Compound & Symmetry & System & Method & Remark & Result \\
\hline
alpha-beryllia & - & C_i & HSE06 & a lower state may be missing; the host's gap may be too narrow; this method missed its lab check & (4+/2+) CTL above the VBM 1.88 eV; (4+/2+) CTL below the CBM 7.68 eV; (2+/+) CTL above the VBM 3.41 eV; (2+/+) CTL below the CBM 6.16 eV; (−/2−) CTL above the VBM 6.50 eV; (−/2−) CTL below the CBM 3.07 eV \\
β-gallia & C2/m & (Al_Ga–Mg_Ga) defect complex, most stable geometry for each charge state & DD-r²SCAN & not checked against measurements & (0/−) CTL above the VBM 1.60 eV; dε(0/-1)/dP, referenced to the VBM -6 meV/GPa; ∂(E_CBM − ε(0/-1))/∂P 51 meV/GPa \\
carbon & Fd-3m & (Sn_C–H_i) defect complex, overall spin moment 0 μB when the defect charge is +1, 1 μB when it is 0 & HSE06 & the pair isn't bound at some charges & (+/0) CTL above the VBM 2.85 eV; (+/0) CTL below the CBM 2.45 eV \\
alpha-TeO$_2$ & - & Au-for-Te substitution & r²SCAN with HSE06 band edges & spin-orbit coupling matters here, and is left out; less sure for a partly filled d or f shell; the host's gap may be too narrow & (+/−) CTL above the VBM 1.07 eV; (+/−) CTL below the CBM 3.10 eV; (−/2−) CTL above the VBM 2.31 eV; (−/2−) CTL below the CBM 1.85 eV; (2−/3−) CTL above the VBM 2.66 eV; (2−/3−) CTL below the CBM 1.51 eV \\